* Sr5(AsO4)3F (P63/m), electrons: HSE06+SOC absolute Seebeck coefficient S(T = 900 K) at doping level N = 1e+18 cm⁻³ -534 μV/K, absolute Seebeck coefficient S(T = 900 K) at doping level N = 1e+19 cm⁻³ -337 μV/K, absolute Seebeck coefficient S(T = 900 K) at doping level N = 1e+20 cm⁻³ -156 μV/K
* ZnCaSrSbP (Cmc21, no. 36), electrons as charge carriers: r2SCAN+SOC (remark: The undoped crystal's own electrons and holes change the coefficient by 10 μV/K or more up to 10¹⁹ per cm³ at 600 K and up to 10¹⁹ at 900 K, and the second set's often at heavier doping and lower temperature too. Those values, of which some even have their sign reversed, hang on the gap, and on giving electrons and holes the same relaxation time. r2SCAN usually makes a gap too narrow. HSE06 gives these bands a gap of 0.61 eV) absolute Seebeck coefficient S(T = 300 K) at doping level N = 1e+18 cm⁻³ -493 μV/K, absolute Seebeck coefficient S(T = 300 K) at doping level N = 1e+19 cm⁻³ -299 μV/K, absolute Seebeck coefficient S(T = 300 K) at doping level N = 1e+20 cm⁻³ -120 μV/K, absolute Seebeck coefficient S(T = 300 K) at doping level N = 1e+21 cm⁻³ -17 μV/K